Calculated properties

We ran GGA-PBEsol on Au$_3$NbSe$_3$Te [#160] and found that its average volume per atom is 27.4 Å3/atom.

When ordered HgS$_{0.75}$Te$_{0.125}$Se$_{0.125}$ [#6] is calculated with GGA-PBEsol, the R at 589 nm is 30.15 %, the index of refraction n for 589 nm light is 3.264, the extinction coefficient κ (λ = 589 nm) is 0.714, the index of refraction n for 193 nm light is 1.966 and the extinction coefficient κ (λ = 193 nm) is 1.773.